- Sb on a Si site at the Si-terminated NiSi2(111)/O-terminated α-quartz SiO2(0001) coincidence interface, 0.88 nm² of interface per solute atom, surface cell ratio 7:4, relative rotation 19.1°, residual SiO2 strain 2.4% / 2.4%: RPBE (remark: not checked against measurements; an idealized interface, with no sites tried inside the SiO2; the partner has distorted) segregation energy from a substitutional site in bulk NiSi2 (negative if bound) (most stable site) -1.96 eV